Formula  Space group  Method  Result
monoclinic Li2Mn(AsO4)(CO3)  P21/m  r2SCAN+U  magnetic moment per atom 0.0 μB per atom
tetragonal MnHfSnO6  P42nm  DFT-HSE06  calculated direct gap Eg^dir 2.77 eV; calculated band gap in the presence of spin-orbit coupling 2.77 eV
monoclinic CsPdSe  C2/m  r2SCAN+rVV10  real part of the dielectric function at 633 nm 4.3; ε2 at 633 nm 1.0
Ba5Ga6  P63/mcm  DFT-HSE06  largest magnitude of the magnetisation integrated over one Ba-centred atomic sphere 0.12 μ_B
tetragonal BaNbAs  P4/nmm  r2SCAN+rVV10  free-carrier plasma frequency 2.33 eV; √⟨v_F²⟩ 4.78 ×10⁵ m/s; ρλ 47.6 ×10⁻¹⁶ Ω m²; minimum plasma energy ħω_p 1.04 eV; ωp,max 2.75 eV; ρλ along the most favorable axis 35.2 ×10⁻¹⁶ Ω m²
Rb2PuI2Br4  C2/m  r2SCAN+rVV10  formation energy -1.7 eV atom⁻¹
orthorhombic Ta4RhIr3  Pmmm  DFT-r2SCAN  free-carrier plasma frequency 6.87 eV; √⟨v_F²⟩ 6.50 ×10⁵ m/s; ρλ 7.26 ×10⁻¹⁶ Ω m²; minimum plasma energy ħω_p 6.58 eV; ωp,max 7.27 eV; ρλ along the most favorable axis 6.73 ×10⁻¹⁶ Ω m²
MgIrPtIn  F-43m  DFT-r2SCAN  ⟨V_Bader⟩(Mg) 5.1 Å^3; ⟨V_Bader⟩(Ir) 22.9 Å^3; ⟨V_Bader⟩(Pt) 22.4 Å^3; ⟨V_Bader⟩(In) 14.1 Å^3
cubic ScCoIrIn  F-43m  DFT-r2SCAN  logarithmic derivative of the magnetic moment with respect to volume 1.61; bulk modulus under hydrostatic loading 144 GPa
NaMnTiS3  P-1  DFT-r2SCAN  cell volume per atom 20 Å³ per atom
cubic TiNbMoAl  F-43m  DFT-r2SCAN  ε2 at 0.5 eV excluding the intraband (Drude) term 78; ε2 at 0.75 eV excluding the intraband (Drude) term 51; ε2 at 1 eV excluding the intraband (Drude) term 59; ε2 at 1.25 eV excluding the intraband (Drude) term 55; ε2 at 1.5 eV excluding the intraband (Drude) term 34; ε2 at 2 eV excluding the intraband (Drude) term 22
cubic Ca3NTe  Pm-3m  DFT-r2SCAN  CIELAB lightness L* 38; CIELAB a* 2; b* (CIELAB color) -23; chroma in the CIE L*a*b* colour space 23
orthorhombic Zr3Fe2Si3  Cmcm  DFT-r2SCAN  magnetic moment per atom 0.0 μB per atom
cubic LaScNi4  F-43m  DFT-r2SCAN  N(EF) 0.38 per eV per atom
rhombohedral CoNiRhIr  R3m  DFT-r2SCAN  Ir 5d electron count per atom (filled states) 7.9; centroid of the occupied Ir 5d PDOS (EF = 0) -3.86 eV
cubic Li6MnBr8  Fm-3m  r2SCAN+U shifted to the HSE06 gap  direct-transition absorption onset at α = 10 × 10⁴ cm⁻¹ 6.40 eV; absorption coefficient at 589 nm from direct transitions 0.00 per μm; ideal solar cell efficiency for a 0.5 μm thick absorber with direct absorption only 0.0 %